{"formula": "low-density amorphous InGaZnO4 (5.53 g/cm³)", "case": "O atom (bonded to 1 In, 1 Ga and 1 Zn; 3.96 Å from the defect) at an O vacancy holding one H (charge -1; as H on metal; the missing O was bonded to 1 In and 2 Ga; nearest metals Ga at 1.6 Å, In at 2.1 Å, Ga at 2.5 Å, Zn at 3.4 Å and In at 3.5 Å)", "xc": "HSE06 on r2SCAN geometries", "remark": "such values missed their lab check; a learned potential made the glass; metals trap two of the electrons, and in HSE06 such forms are almost never as stable as charge +1; includes a lasting rearrangement of the glass", "quadrupole coupling C_Q of ¹⁷O [MHz]": 5.20}